Calculations on the (100) surface plane of tetragonal BaNiGa3 (space group #107) (11.0 Å thick film) with DFT-HSE06 yield a WF of 3.3 eV.
With DFT-HSE06, we obtain for the (100) surface plane of tetragonal VGa3 (space group #139) (9.2 Å thick film) a WF of 4.5 eV.
With DFT (LDA), we obtain for the (001) surface plane of monoclinic YNiAu (space group #14) (3.4 Å thick film) a WF of 3.5 eV.
With DFT-PBEsol, we obtain for the (110) surface plane of tetragonal Hf2NbCN2 (space group #107) (6.7 Å thick film) a WF of 2.8 eV.
With vdW-DF3-opt1, we obtain for the (101) surface plane of tetragonal InBi (space group #129) (13.8 Å thick film) a WF of 4.2 eV.
With DFT-PBEsol, we obtain for a neutral lutetium vacancy in a sheet of LuH2Br (32-atom host supercell) (remark: doubtful) a WF of 6.4 eV.
Calculations on a 2D slab of trigonal ZrTi2Te6 (space group #162) (1-layer slab) with DFT-HSE06 (remark: doubtful) yield a WF of 4.8 eV.
Calculations on the (100) surface plane of tetragonal MgTaGe (space group #129) (11.9 Å thick film) with r²SCAN+SOC yield a WF of 4.3 eV.
With DFT-PBEsol, we obtain for the (100) surface plane of tetragonal SrPt2ZnGe (space group #119) (8.7 Å thick film) a WF of 3.8 eV.
Calculations on the (110) surface plane of tetragonal In2SbSe (space group #123) (5.9 Å thick film) with DFT-HSE06 (remark: doubtful) yield a WF of 4.8 eV.
With DFT-PBEsol, we obtain for the (101) surface of Sm2Ti2O5S2 (space group I4/mmm) (11.2 Å film) a WF of 4.7 eV.
Calculations on the (110) surface of TaIrSi (space group Pnma) (8.1 Å film) with DFT (LDA) yield a WF of 4.4 eV.